Simulation summary

ordered Ge0.5Si0.5O2(010) surface [Cmmm, #65] (9.2 Å thick layer) was studied in DFT (PBE), where its electron affinity equals 5.96 eV. In4As2PSb [P-42m, #111] was studied in DFT (PBEsol), where its longitudinal speed of sound in a polycrystal equals 3.996 km/s, its transverse speed of sound in a polycrystal equals 2.135 km/s and its elastic Debye temperature equals 231.0 K. Hf4NbC3N2 [Imm2, #44] was studied in PET-OMAD-S (machine-learned potential), where its volume equals 11.7 Å³ per atom. Within TPSS, Hf8Al3Ge [P422, #89] (remark: doubtful: it includes the strain energy of another functional's geometry) is found to have a formation energy of -0.39 eV per atom.